{"formula": "P2O3", "sg": "R3m", "xc": "vdW-DF2", "heat of formation [eV atom⁻¹]": -1.63, "measured": "P4O6 (P21/m): formation enthalpy -1640.1 kJ/mol (derived using P4O10 formation enthalpy of -2983.1 kJ/mol)"}
{"formula": "barium hafnium zirconium antimonide Ba3HfZr2Sb6", "sg": "C2/m", "xc": "SevenNet-0 (machine-learned potential)", "heat of formation [eV atom⁻¹]": -0.81}
{"formula": "intermetallic Mn2Ir4InAl", "sg": "P4/mmm", "xc": "PET-OMat-S (machine-learned potential)", "heat of formation [eV atom⁻¹]": -0.36}
{"formula": "kesterite CdCu2GeSe4", "xc": "PBEsol", "heat of formation [eV atom⁻¹]": -0.31}